interstitial W in a-SiOₓ with stoichiometry parameter x = 1.5, charge state +3, EF at midgap, averaged over the lowest-energy site of each cell
functional: r2SCAN
remark: not checked against measurements; the glass is a bond-switching model; the glass settled further in some cells; charge or spin leaves the guest in some cells
insertion energy relative to bulk W: 9.68 eV
E_sol (ref. free W atom): 1.75 eV

cubic TiRu (Pm-3m, No. 221), Sc_{Ru}, chemical-potential range limited by precipitation of the pure elements or by vacancies forming spontaneously, without other compounds as competing phases
functional: RPBE on r2SCAN geometries
remark: not checked against measurements; may not be converged with the cell's size
heat of solution of bulk scandium at the Ru-rich limit: 2.54 eV
heat of solution of bulk scandium at the Ti-rich limit: 1.06 eV

hexagonal tantalum(III) nitride (TaN) (P-62m, No. 189), Ga_{Ta}, most stable of the symmetry-inequivalent sites
functional: RPBE on r2SCAN geometries
remark: not checked against measurements; may not be converged with the cell's size
Ga impurity formation energy, referenced to bulk Ga and bulk Ta: 3.06 eV

molybdenum interstitial in amorphous Al2SiO5, charge state +3, EF at midgap, averaged over the lowest-energy site of each cell
functional: PBEsol on r2SCAN geometries
remark: not checked against measurements; a learned potential made the glass
insertion energy relative to bulk Mo: 3.90 eV
E_sol (ref. free Mo atom): -3.21 eV

V2N (P-31m), Ag on V's site
functional: r2SCAN
remark: not checked against measurements
Ag impurity formation energy, referenced to bulk Ag and bulk V: 4.37 eV

yttrium interstitial in amorphous Cu50Ta50, initial guess: largest voids, structure relaxed, mean across sites
functional: PBEsol on r2SCAN geometries
remark: not checked against measurements; a learned potential made the glass
insertion energy relative to bulk Y: 0.81 eV

tetragonal elemental tantalum (Ta) (P42/mnm, No. 136), Mn_{i}
functional: PBEsol on r2SCAN geometries
remark: not checked against measurements
heat of solution of Mn from bulk manganese: 1.58 eV

ZrC (Fm-3m), F trapped at a vacancy of Zr, F next to 5 Zr and 2 C, host C displaced off the lattice sites, including the vacancy's formation, F taken from F2 gas, removed Zr referred to the pure element
functional: RPBE on rescaled r2SCAN geometries
remark: not checked against measurements
heat of solution without zero-point correction: 2.51 eV
ΔE_sol (with r2SCAN ZPE correction): 2.53 eV

Ni2Al3 (P-3m1), V on Ni's site
functional: PBEsol on r2SCAN geometries
remark: not checked against measurements
V impurity formation energy, referenced to bulk V and bulk Ni: 3.02 eV

cubic trinickel silicide (Ni3Si) (Pm-3m, No. 221), Ta_{Si}
functional: RPBE on r2SCAN geometries
remark: not checked against measurements
Ta impurity formation energy, referenced to bulk Ta and bulk Si: 0.60 eV

cobalt interstitial in amorphous In2O3, charge state -1, EF at midgap, averaged over the lowest-energy site of each cell
functional: r2SCAN
remark: not checked against measurements; a learned potential made the glass; charge or spin leaves the guest in some cells
insertion energy relative to bulk Co: 0.72 eV
E_sol (ref. free Co atom): -3.90 eV

cubic columbium carbide (NbC) (Fm-3m, No. 225), Bi_{C}, chemical-potential range limited by precipitation of the pure elements or by vacancies forming spontaneously, without other compounds as competing phases
functional: r2SCAN
remark: not checked against measurements
heat of solution of bulk bismuth at the Nb-rich limit: 8.95 eV
heat of solution of bulk bismuth at the C-rich limit: 9.01 eV